Compound  Space group  System  Functional  Remark  Surface energy [J/m²]
(010)-oriented HfSnS3 surface  Pnma  3.7-Å-thick slab  PET-MAD-S 1.6 (machine-learned potential)  -  0.40
(11-20)-oriented In2NP surface  P3m1  9.5-Å-thick slab  WC  doubtful: it includes the strain energy of another functional's geometry  0.43